elemental silicon-I, C interstitial defect next to a F interstitial defect, charge 0, spin 1/2, about Cs symmetry, nucleus: Si with 1 C at 1.85 Å and 3 Si at 2.34 to 2.46 Å, 1.85 Å from the atom with the most spin; PBEsol on HSE06 geometries (remark: sensitive to the k-mesh); local spin population from Voronoi analysis: 0.019 electrons
4H-SiC in P63mc, P on Si's site next to interstitial H, 4H polytype, charge +1, spin 1/2, on the hexagonal site of Si, about C3v symmetry, nucleus: P with 1 H at 1.75 Å and 3 C at 1.77 Å, part of the defect and with the most spin; PBEsol on HSE06 geometries (remark: this charge is never the stable one); local spin population from Voronoi analysis: 0.347 electrons
m-hafnium dioxide, F-for-O substitution next to a F interstitial defect, charge +1, spin 1/2, on the O site with 3 Hf at a mean 2.08 Å, about C1 symmetry, nucleus: Hf with 7 O at 2.05 to 2.24 Å, 3.06 Å from the atom with the most spin; HSE06 (remark: a lower, rearranged state exists); local spin population from Voronoi analysis: -0.006 electrons; Nd↑ − Nd↓ in the atom's PAW sphere: -0.005 electrons
β-trisilicon tetranitride, Zr-for-Si substitution, charge -1, spin 1/2, about Cs symmetry, nucleus: Si with 4 N at 1.67 to 1.74 Å, 3.25 Å from the atom with the most spin; r2SCAN on HSE06 geometries; local spin population from Voronoi analysis: 0.004 electrons
alpha-quartz silicon dioxide, oxygen divacancy, charge +1, spin 1/2, about C1 symmetry, nucleus: Si with 2 O at 1.64 Å and 1 Si at 2.41 Å, with the most spin; PBEsol on HSE06 geometries (remark: this charge is never the stable one); local spin population from Voronoi analysis: 0.627 electrons
HfZrO4 in Pc, Al on Zr's site next to a vacancy of O, polar orthorhombic phase, Hf and Zr in alternate (001) planes, charge +2, spin 1/2, on the O site with 2 Hf and 2 Zr at a mean 2.19 Å, about C1 symmetry, nucleus: Hf with 6 O at 2.00 to 2.21 Å, 3.26 Å from the atom with the most spin; r2SCAN on HSE06 geometries; local spin population from Voronoi analysis: -0.004 electrons
zinc-blende Si0.5Ge0.5, vacancy on the Si sublattice, an ordered alloy, charge +1, spin 1/2, about C3v symmetry, nucleus: Ge with 3 Si at 2.40 to 2.42 Å, 3.78 Å from the atom with the most spin, mean of 3 alike; PBEsol on HSE06 geometries (remark: sensitive to the k-mesh); local spin population from Voronoi analysis: 0.038 electrons